Simulation summary

Crystal	Space group	Method	Remark	Result	lab value
Ni3MgK4F12	Im-3m	PET-OMat-S+D3(BJ) (machine-learned potential)	not the ground state	isotropic shear modulus μ (Hill approximation) 42.93 GPa; polycrystalline Young's modulus (Hill) 108.8 GPa; maximum zone-centre phonon frequency ω_max of the modelled cell 507.2 cm-1; E_mix (ref. KNiF3 and KMgF3, both Pm-3m) -0.942 meV atom⁻¹; ν (Hill average) 0.268; longitudinal sound velocity vl (polycrystalline) 6.047 km s⁻¹	-
Cd6Mg2Se4Te3S	Cm	MACE-MPA-0+D3(BJ) (machine-learned potential)	-	isotropic shear modulus μ (Hill approximation) 12.67 GPa; polycrystalline Young's modulus (Hill) 34.63 GPa; maximum zone-centre phonon frequency ω_max of the modelled cell 313.4 cm-1; E_mix (ref. MgCd3Se2Te2 and MgCd3Se2S2, both Pm) 5.426 meV atom⁻¹; ν (Hill average) 0.366; longitudinal sound velocity vl (polycrystalline) 3.463 km s⁻¹	-
Co4Si3Ge	Im-3m	PET-OMat-S (machine-learned potential)	-	isotropic shear modulus μ (Hill approximation) 35.23 GPa; polycrystalline Young's modulus (Hill) 99.46 GPa; maximum zone-centre phonon frequency ω_max of the modelled cell 305.4 cm-1; E_mix (ref. CoSi and CoGe, both Pm-3m) 28.20 meV atom⁻¹	-
Bi2Sb2S3Te2Se	Cm	PET-OMAD-S+D3(BJ) (machine-learned potential)	-	isotropic shear modulus μ (Hill approximation) 11.26 GPa; polycrystalline Young's modulus (Hill) 30.89 GPa; maximum zone-centre phonon frequency ω_max of the modelled cell 278.6 cm-1; E_mix (ref. Bi2Sb2S3Te3 and Bi2Sb2S3Se3, both Cm) -2.978 meV atom⁻¹; ν (Hill average) 0.372	-
B1 PbSe	-	optB88-vdW	-	isotropic shear modulus μ (Hill approximation) 26.92 GPa; polycrystalline Young's modulus (Hill) 67.42 GPa; elastic stiffness coefficient c11 112.3 GPa; elastic stiffness coefficient c12 11.82 GPa; elastic stiffness coefficient c44 17.26 GPa; ν (Hill average) 0.252	shear modulus = 25.9 GPa (clausthalite), Young's modulus = 64.8 GPa, C11 = 123.7 GPa (rock salt, 298 K), C12 = 19.7 GPa (rock salt, 77.4 K), C44 = 15.9 GPa (rock salt, 298 K), Poisson's ratio = 0.29 (300 K, from measured sound speeds, ultrasonic pulse-echo)
Al3Ga2InAs4P2	P1	PET-OMAD-S (machine-learned potential)	-	isotropic shear modulus μ (Hill approximation) 35.43 GPa; polycrystalline Young's modulus (Hill) 90.59 GPa; maximum zone-centre phonon frequency ω_max of the modelled cell 422.6 cm-1; E_mix (ref. InGa2Al3As6 and InGa2Al3P6, both P1) 7.518 meV atom⁻¹; ν (Hill average) 0.278; calculated Vickers hardness (empirical relation) 5.351 GPa	-
Sn6WMo2	C222	DFT-LDA	-	isotropic shear modulus μ (Hill approximation) 82.41 GPa; polycrystalline Young's modulus (Hill) 208.8 GPa; maximum zone-centre phonon frequency ω_max of the modelled cell 215.9 cm-1; E_mix (ref. MoSn2 and WSn2, both P6222) -2.635 meV atom⁻¹; ν (Hill average) 0.267; longitudinal sound velocity vl (polycrystalline) 4.918 km s⁻¹	-
Ga6In2Te3Se5	P3m1	PET-OMat-S+D3(BJ) (machine-learned potential)	-	isotropic shear modulus μ (Hill approximation) 16.54 GPa; polycrystalline Young's modulus (Hill) 41.52 GPa; elastic stiffness coefficient c11 75.27 GPa; elastic stiffness coefficient c12 21.95 GPa; elastic stiffness coefficient c13 10.08 GPa; elastic stiffness coefficient c33 37.73 GPa	-
cubic SnBaO3	-	optB86b-vdW	-	isotropic shear modulus μ (Hill approximation) 95.65 GPa; polycrystalline Young's modulus (Hill) 235.4 GPa; elastic stiffness coefficient c11 275.7 GPa; elastic stiffness coefficient c12 80.67 GPa; elastic stiffness coefficient c44 94.43 GPa; ν (Hill average) 0.231	shear modulus = 99.9 GPa (cubic, ceramic, 298 K, about 95% dense), Young's modulus = 244 GPa (cubic, ceramic, 298 K, about 95% dense), Poisson's ratio = 0.22 (cubic, ceramic)
Ga3In2P2As3	Cm	PET-OMat-S (machine-learned potential)	-	isotropic shear modulus μ (Hill approximation) 34.84 GPa; polycrystalline Young's modulus (Hill) 87.26 GPa; maximum zone-centre phonon frequency ω_max of the modelled cell 336.9 cm-1; E_mix (ref. Ga5P2As3 and In5P2As3, both Imm2) 13.16 meV atom⁻¹; ν (Hill average) 0.252; calculated Vickers hardness (empirical relation) 5.261 GPa	-
Li3NaI4	Pm-3m	DFT (PBEsol)	-	isotropic shear modulus μ (Hill approximation) 12.80 GPa; polycrystalline Young's modulus (Hill) 31.89 GPa; maximum zone-centre phonon frequency ω_max of the modelled cell 182.4 cm-1; E_mix (ref. NaI and LiI, both Fm-3m) 21.58 meV atom⁻¹; ν (Hill average) 0.245; longitudinal sound velocity vl (polycrystalline) 3.033 km s⁻¹	-
GaInSe2	Pmn21	DFT (PBEsol)	-	isotropic shear modulus μ (Hill approximation) 23.18 GPa; polycrystalline Young's modulus (Hill) 56.98 GPa; ν (Hill average) 0.229	-
YLuO3	C2/m	MACE-MPA-0+D3(BJ) (machine-learned potential)	-	isotropic shear modulus μ (Hill approximation) 57.22 GPa; polycrystalline Young's modulus (Hill) 153.3 GPa; maximum zone-centre phonon frequency ω_max of the modelled cell 593.4 cm-1; ν (Hill average) 0.339; longitudinal sound velocity vl (polycrystalline) 5.441 km s⁻¹; S-wave velocity of the polycrystalline material 2.683 km s⁻¹	-
Al2NP	R3m	PBE+D3(BJ)	-	isotropic shear modulus μ (Hill approximation) 50.21 GPa; polycrystalline Young's modulus (Hill) 131.7 GPa; elastic stiffness coefficient c11 178.1 GPa; elastic stiffness coefficient c12 83.19 GPa; elastic stiffness coefficient c13 63.35 GPa	-
GaIn3Se4	P1	PET-MAD-S 1.6+D3(BJ) (machine-learned potential)	doubtful: it relaxed to a cell whose proportions differ from the given one's by over 8%	isotropic shear modulus μ (Hill approximation) 16.91 GPa; polycrystalline Young's modulus (Hill) 42.44 GPa; maximum zone-centre phonon frequency ω_max of the modelled cell 244.5 cm-1; ν (Hill average) 0.255	-
RhCo	P-6m2	PET-OMat-S (machine-learned potential)	-	isotropic shear modulus μ (Hill approximation) 107.6 GPa; polycrystalline Young's modulus (Hill) 257.5 GPa; elastic stiffness coefficient c11 300.8 GPa; elastic stiffness coefficient c12 64.35 GPa; elastic stiffness coefficient c13 57.19 GPa; elastic stiffness coefficient c33 312.9 GPa	-
PdPtTe2	P-3m1	PET-OMAD-S (machine-learned potential)	-	isotropic shear modulus μ (Hill approximation) 23.30 GPa; polycrystalline Young's modulus (Hill) 65.49 GPa; elastic stiffness coefficient c11 144.1 GPa; elastic stiffness coefficient c12 105.8 GPa; elastic stiffness coefficient c13 89.81 GPa; elastic stiffness coefficient c33 179.3 GPa	-
VInC2	R3m	PET-OMat-S (machine-learned potential)	-	isotropic shear modulus μ (Hill approximation) 40.90 GPa; polycrystalline Young's modulus (Hill) 111.3 GPa; elastic stiffness coefficient c11 213.0 GPa; elastic stiffness coefficient c12 118.8 GPa; elastic stiffness coefficient c13 82.85 GPa; elastic stiffness coefficient c33 205.7 GPa	-
SnSi3	C2/m	DFT (r2SCAN)	-	isotropic shear modulus μ (Hill approximation) 53.40 GPa; polycrystalline Young's modulus (Hill) 130.7 GPa; ν (Hill average) 0.223; calculated Vickers hardness (empirical relation) 8.064 GPa; longitudinal sound velocity vl (polycrystalline) 6.435 km s⁻¹; S-wave velocity of the polycrystalline material 3.841 km s⁻¹	-
SnSi3Ge2N8	Pm	MACE-MPA-0+D3(BJ) (machine-learned potential)	-	isotropic shear modulus μ (Hill approximation) 75.62 GPa; polycrystalline Young's modulus (Hill) 195.8 GPa; maximum zone-centre phonon frequency ω_max of the modelled cell 965.0 cm-1; E_mix (ref. Si2GeN4 and Sn2GeN4, both P21/m) 56.50 meV atom⁻¹; ν (Hill average) 0.295; calculated Vickers hardness (empirical relation) 11.42 GPa	-
Al2PAs	Pmn21	GFN1-xTB (tight binding)	-	isotropic shear modulus μ (Hill approximation) 33.44 GPa; polycrystalline Young's modulus (Hill) 86.34 GPa; maximum zone-centre phonon frequency ω_max of the modelled cell 405.8 cm-1	-
Sn5S4Se6	P-3m1	PET-OMat-S+D3(BJ) (machine-learned potential)	-	isotropic shear modulus μ (Hill approximation) 17.02 GPa; polycrystalline Young's modulus (Hill) 43.08 GPa; elastic stiffness coefficient c11 106.2 GPa; elastic stiffness coefficient c12 33.69 GPa; elastic stiffness coefficient c13 16.72 GPa; elastic stiffness coefficient c33 20.62 GPa	-
Hf4S7O	P1	SevenNet-l3i5 (machine-learned potential)	-	isotropic shear modulus μ (Hill approximation) 38.46 GPa; polycrystalline Young's modulus (Hill) 100.2 GPa	-
Bi2Hg3S2Cl8	C2/m	rVV10	-	isotropic shear modulus μ (Hill approximation) 10.40 GPa; polycrystalline Young's modulus (Hill) 28.11 GPa; ν (Hill average) 0.351	-
AlYN2	P4/mmm	PET-OMat-S+D3(BJ) (machine-learned potential)	-	isotropic shear modulus μ (Hill approximation) 142.1 GPa; polycrystalline Young's modulus (Hill) 337.8 GPa; elastic stiffness coefficient c11 377.8 GPa; elastic stiffness coefficient c12 67.78 GPa; elastic stiffness coefficient c13 93.00 GPa; elastic stiffness coefficient c33 365.4 GPa	-
GaIn2Sc3N6	R3	MACE-MPA-0 (machine-learned potential)	-	isotropic shear modulus μ (Hill approximation) 46.90 GPa; polycrystalline Young's modulus (Hill) 124.0 GPa; maximum zone-centre phonon frequency ω_max of the modelled cell 539.2 cm-1; E_mix (ref. ScInN2 and ScGaN2, both P3m1) -8.116 meV atom⁻¹; ν (Hill average) 0.322; longitudinal sound velocity vl (polycrystalline) 5.988 km s⁻¹	-
Cd7ZnTe8	P3m1	bond-order (force field)	-	isotropic shear modulus μ (Hill approximation) 16.85 GPa; polycrystalline Young's modulus (Hill) 44.04 GPa; maximum zone-centre phonon frequency ω_max of the modelled cell 217.8 cm-1; E_mix (ref. CdTe and ZnTe, both P63mc) 6.575 meV atom⁻¹; ν (Hill average) 0.307; longitudinal sound velocity vl (polycrystalline) 3.214 km s⁻¹	-
MoRe3Sb2S4	Pm	MACE-MPA-0 (machine-learned potential)	-	isotropic shear modulus μ (Hill approximation) 43.95 GPa; polycrystalline Young's modulus (Hill) 109.9 GPa; maximum zone-centre phonon frequency ω_max of the modelled cell 380.0 cm-1; E_mix (ref. Mo2SbS2 and Re2SbS2, both P21/m) 2.901 meV atom⁻¹; ν (Hill average) 0.251; longitudinal sound velocity vl (polycrystalline) 3.813 km s⁻¹	-
Li3NaH4	Pm-3m	PET-OMAD-S (machine-learned potential)	-	isotropic shear modulus μ (Hill approximation) 22.38 GPa; polycrystalline Young's modulus (Hill) 56.38 GPa; E_mix (ref. LiH and NaH, both Fm-3m) 59.33 meV atom⁻¹	-
CdZn2Mg9O12	C2/m	MACE-MPA-0 (machine-learned potential)	-	isotropic shear modulus μ (Hill approximation) 86.39 GPa; polycrystalline Young's modulus (Hill) 217.1 GPa; maximum zone-centre phonon frequency ω_max of the modelled cell 582.2 cm-1; E_mix (ref. Mg3ZnO4 and Mg3CdO4, both R-3m) 9.417 meV atom⁻¹	-
MgBaNa2PNO8	P3	DFT (PBE)	-	isotropic shear modulus μ (Hill approximation) 38.58 GPa; polycrystalline Young's modulus (Hill) 98.14 GPa; maximum zone-centre phonon frequency ω_max of the modelled cell 1074 cm-1; E_mix (ref. Na2BaMgP2O8 and Na2BaMgN2O8, both P-3) 3.328 meV atom⁻¹; ν (Hill average) 0.272; longitudinal sound velocity vl (polycrystalline) 5.779 km s⁻¹	-
Pt3Ba2O8	R-3m	DFT-LDA	-	isotropic shear modulus μ (Hill approximation) 30.98 GPa; polycrystalline Young's modulus (Hill) 85.97 GPa; elastic stiffness coefficient c11 212.2 GPa; elastic stiffness coefficient c12 115.5 GPa; elastic stiffness coefficient c13 95.65 GPa; elastic stiffness coefficient c33 143.9 GPa	-